Computed values

compound; space group; functional; result
Sr12(O2)13; P-1; r²SCAN, for its lowest face; surface energy 0.33 J m-2
AgCuCl2; R3m; r²SCAN+rVV10, for its lowest face; "surface energy 0.29 J m-2; ionisation potential (IP) of the facet 5.58 eV"